First-principles data

According to rSCAN, PbGeSi14 [P-42m] (remark: doubtful: the gap is so narrow that the bands may be inverted) has a mean electron effective mass of 0.21 m_e.
At the PBE level, Fe3Co3Ni4 [P4mm] (+2% uniaxial strain along [001]) shows a volume of 11.2 Å³/atom.